DFT results

Compound, Space group, Theory, Remark, Result
Ta6Zn7, "R-3m, rhombohedral", rev-vdW-DF2, not checked against measurements, ΔfH at T = 298 K within the harmonic approximation -0.087 eV/atom
Sc7Cl12, "R-3, rhombohedral", r2SCAN+rVV10//rev-vdW-DF2, "not checked against measurements; has imaginary modes; its phonons are doubtful; open d shells are described poorly without a U; counts from a magnetic state of an element, which rev-vdW-DF2 finds nonmagnetic", enthalpy of formation at 298 K from solid Sc and Cl2 gas at 1 bar (harmonic approximation) -2.145 eV/atom
Nb2F5, Im-3m, optB88-vdW//rev-vdW-DF2, not checked against measurements; has imaginary modes; open d shells are described poorly without a U, enthalpy of formation at 298 K from solid Nb and F2 gas at 1 bar (harmonic approximation) -2.921 eV/atom
Ta3B4, "Immm, orthorhombic", r2SCAN+rVV10//rev-vdW-DF2, not checked against measurements, ΔfH at T = 298 K within the harmonic approximation -0.851 eV/atom
Ta2P, "Pnnm, orthorhombic", r2SCAN+rVV10//rev-vdW-DF2, not checked against measurements, "heat of formation at 298 K from solid tantalum and black phosphorus, with harmonic phonons -0.832 eV/atom"
Pd7P3, R-3, optB88-vdW//rev-vdW-DF2, not checked against measurements; counts from a falsely ferromagnetic state of an element, "heat of formation at 298 K from solid palladium and black phosphorus, with harmonic phonons -0.422 eV/atom"
Cu2P7, "C2/m, monoclinic", optB88-vdW//rev-vdW-DF2, not checked against measurements, "heat of formation at 298 K from solid copper and black phosphorus, with harmonic phonons -0.115 eV/atom"
Ta4N5, "I4/m, tetragonal", optB88-vdW//rev-vdW-DF2, not checked against measurements, enthalpy of formation at 298 K from solid Ta and N2 gas at 1 bar (harmonic approximation) -1.265 eV/atom
TaN, "P-62m, hexagonal", RPBE//rev-vdW-DF2, not checked against measurements, enthalpy of formation at 298 K from solid Ta and N2 gas at 1 bar (harmonic approximation) -0.980 eV/atom
Ti7P4, "C2/m, monoclinic", r2SCAN+rVV10//rev-vdW-DF2, not checked against measurements, "heat of formation at 298 K from solid titanium and black phosphorus, with harmonic phonons -1.257 eV/atom"
α-Al2O3, -, rev-vdW-DF2, not checked against measurements, enthalpy of formation at 298 K from solid Al and O2 gas at 1 bar (harmonic approximation) -3.187 eV/atom
beta-RuP4, -, r2SCAN+rVV10//rev-vdW-DF2, not checked against measurements, "heat of formation at 298 K from solid ruthenium and black phosphorus, with harmonic phonons -0.536 eV/atom"
Ta2Si, "I4/mcm, tetragonal", rev-vdW-DF2, -, ΔfH at T = 298 K within the harmonic approximation -0.519 eV/atom
beta1-NiZn, P4/mmm, r2SCAN+rVV10//rev-vdW-DF2, not checked against measurements, ΔfH at T = 298 K within the harmonic approximation -0.254 eV/atom
MnP-type IrSi, "Pnma, orthorhombic", optB88-vdW//rev-vdW-DF2, has imaginary modes, ΔfH at T = 298 K within the harmonic approximation -0.603 eV/atom
B82-Zr2Al, "P6_3/mmc, hexagonal", optB88-vdW//rev-vdW-DF2, -, ΔfH at T = 298 K within the harmonic approximation -0.364 eV/atom